Na2SrSnSe4 in I-42m was studied in HSE06+D3, where its calculated band gap equals 2.90 eV.
Within r2SCAN, Pr2Zr3O8Cl2 in Pbcn is found to have a density of 5.07 g/cm³ and an energy above competing phases of 97 meV/atom.
MgScAlO4 (11-23) in R3m was studied in r2SCAN+rVV10, where its surface energy equals 1.87 J/m².
Within r2SCAN, CaCuSF in P4/nmm is found to have a density of 4.29 g/cm³, an energy above competing phases of 3 meV/atom and a cohesive energy of 4.73 eV/atom.
Within HSE06, CsTaI6 in C2/c is found to have a calculated band gap of 1.65 eV.
Within r2SCAN+rVV10, LaBiO3 in R3c is found to have a calculated band gap of 3.67 eV.
Within r2SCAN+rVV10, Ca3Au4 in R-3 is found to have a density of 9.49 g/cm³, an energy above competing phases of 4 meV/atom, a cohesive energy of 3.91 eV/atom and a states at Fermi level of 0.38 per eV per atom.
Within HSE06+D3, Ag2SnTeS2 in Cmc21 is found to have a net magnetic moment of 0.00 μB per atom.
Within r2SCAN, CaCu2In in P63/mmc is found to have a calculated band gap of 0.00 eV.
FeSbSe in P21/c (temperature: 300, doping: 20) was studied in r2SCAN with spin-orbit coupling, where its conductivity mass with 10²⁰ electrons per cm³ at 300 K equals 3.13 mₑ, its peak power factor with electrons at 300 K for 10 fs equals 19.4 μW/(cm K²), its peak power factor with electrons at 300 K for 10 fs along the best axis equals 26.6 μW/(cm K²), its conductivity mass with 10²⁰ holes per cm³ at 300 K equals 1.89 mₑ, its peak power factor with holes at 300 K for 10 fs equals 19.0 μW/(cm K²) and its peak power factor with holes at 300 K for 10 fs along the best axis equals 28.7 μW/(cm K²).
Cr2TaO6 in P42/mnm was studied in r2SCAN, where its volume equals 10.3 Å³ per atom.
A Ti atom occupying a Mo lattice site in Cu2MoO4 in Fddd was studied in the study of a defect (r2SCAN, against HSE06's band edges, with one trapped carrier's self-interaction removed), where its defect's formation energy in mid-gap, under the growth that favours it equals 1.65 eV.
Within r2SCAN, AuZnAl in Fddd is found to have a density of 8.83 g/cm³, an energy above competing phases of 33 meV/atom, a cohesive energy of 3.14 eV/atom and a states at Fermi level of 0.31 per eV per atom.
A dilute Pb solute in Ti6CN2 in P42/mnm was studied in r2SCAN, where its heat of solution of Pb equals 4.90 eV, its heat of solution of Pb at saturation equals 5.42 eV and its change of volume by one atom of Pb equals 9.5 Å³.
Within r2SCAN+rVV10, the (0001) surface of NbBS in R-3m is found to have a work function of 5.84 eV.
Within a search for surface states (r2SCAN), Y6WO12 in R-3 is found to have a calculated reach of empty surface states into the gap of 0.04 eV, a calculated reach of filled surface states into the gap of 0.19 eV and a calculated part of the gap that surface states fill of 0.23 eV.
Within r2SCAN, Sr16AlRh7Ta8O48 (110) in I4/m is found to have a surface energy of 1.42 J/m².
Within r2SCAN+rVV10, CdGaSbS in Pmn2_1 is found to have a volume of 26.6 Å³ per atom.
chalcopyrite In0.5Ga0.5P was studied in r2SCAN, where its density equals 4.48 g/cm³, its energy above competing phases equals 12 meV/atom and its cohesive energy equals 3.44 eV/atom.
A Cl interstitial in HfTa2N in P4/nmm was studied in r2SCAN (remark: with one N atom pushed out of its site, sensitive to the k-mesh, with the framework broken), where its binding energy of one added Cl atom equals -0.80 eV.
Within r2SCAN+U, CrVW2O8 in Cmmm is found to have a volume of 10.8 Å³ per atom.
Ag8Cd3Sn4VSe12S4 in Cm was studied in r2SCAN+rVV10, where its shear modulus equals 12 GPa and its Young's modulus equals 33 GPa.
TlY3O6 in R-3 was studied in a search for surface states (r2SCAN) (remark: may differ on a face or cut of like energy), where its calculated part of the gap that surface states fill equals 2.83 eV.
Within r2SCAN, Y6Co2In in Immm is found to have a surface energy of the lowest termination of the easiest face of 0.99 J/m².